DFT results

orthorhombic ZnCo3Mn2 in No. 65 by r²SCAN => Mn 3d contribution to N(E_F) in states per eV per Mn atom 0.53, Co 3d contribution to N(E_F) in states per eV per Co atom 0.86, Zn 3d contribution to N(E_F) in states per eV per Zn atom 0.034
La5Ni2Ga3 in Cmcm by r²SCAN => La 5d contribution to N(E_F) in states per eV per La atom 0.97, La 4f contribution to N(E_F) in states per eV per La atom 0.10, Ni 3d contribution to N(E_F) in states per eV per Ni atom 0.55, Ga 4s contribution to N(E_F) in states per eV per Ga atom 0.021, Ga 4p contribution to N(E_F) in states per eV per Ga atom 0.45
tetragonal Rh4ScY3 in No. 123 by r²SCAN => Y 4d contribution to N(E_F) in states per eV per Y atom 0.26, Sc 3d contribution to N(E_F) in states per eV per Sc atom 0.25, Rh 4d contribution to N(E_F) in states per eV per Rh atom 0.35
triclinic Au4PtPd7 in No. 2 by r²SCAN => Pd 4d contribution to N(E_F) in states per eV per Pd atom 1.31, Pt 5d contribution to N(E_F) in states per eV per Pt atom 2.02, Au 5d contribution to N(E_F) in states per eV per Au atom 0.26